Computed values

Calculations on BaMgRh<sub>2</sub>N<sub>2</sub> (P4/mmm) with r2SCAN meta-GGA yield a stiffness matrix element C33 of 573.1 GPa, a stiffness matrix element C44 of 10.61 GPa and a Poisson's ratio ν<sub>H</sub> in the Hill approximation of 0.335.

Calculations on Nb2Cr3Co (R-3m) with GGA-PBEsol yield a stiffness matrix element C33 of 401.4 GPa, a stiffness matrix element C44 of 70.61 GPa, a Poisson's ratio ν<sub>H</sub> in the Hill approximation of 0.362, an isotropic aggregate V<sub>P</sub> of 6.402 km/s, a v<sub>t</sub> (polycrystal) of 2.978 km/s and a Θ<sub>D</sub> (elastic) of 423.1 K.